Calculated properties

[HSE06 on r2SCAN geometries] amorphous In-Zn mixed oxide with a molar In-to-Zn ratio of 1:1, O atom (bonded to 1 In and 2 Zn; to 2 In and 2 Zn without the defect; 3.13 Å from the defect) at an O vacancy holding one H (charge -1; as H on metal; the missing O was bonded to 1 In and 2 Zn; nearest metals Zn at 1.8 Å, In at 2.4 Å, Zn at 2.4 Å, In at 3.4 Å and Zn at 3.7 Å) (remark: such values missed their lab check; a learned potential made the glass; it may ionize in a larger cell; metals trap two of the electrons, and in HSE06 such forms are almost never as stable as charge +1): quadrupole coupling C_Q of ¹⁷O = 4.90 MHz
[LAK on r2SCAN geometries] amorphous InGaZnO_x (In/Ga/Zn molar ratio 2/3/1), O atom (bonded to 3 Ga at 1.87 to 1.95 Å), defect-free, melt-quenched sample 4 (remark: such values missed their lab check; a learned potential made the glass): quadrupole coupling C_Q of ¹⁷O = 5.30 MHz